DFT results

AlTi2N (P63/mmc, hexagonal), Pd incorporated on the Ti sublattice (PdTi) by DFT-r2SCAN => Bader charge on Pd -1.68 e, magnetic moment on the Pd atom 0 μ_B, relaxation volume 3.1 Å^3, closest Pd-Al contact 2.45 Å, closest Pd-N contact 2.58 Å, closest Pd-Ti contact 3.02 Å
TiSi (Pnma), Pd migration by the vacancy mechanism, on Ti's site, paired with a vacancy of Ti, axes b < c < a by DFT-r2SCAN => QTAIM (Bader) net atomic charge of Pd at the saddle point -0.54 e, transition-state palladium magnetic moment 0 μ_B, relaxation volume ΔV_rel at the transition state 4.3 Å^3, d_min(Pd-Si) at the TS 2.49 Å, d_min(Pd-Ti) at the TS 3.16 Å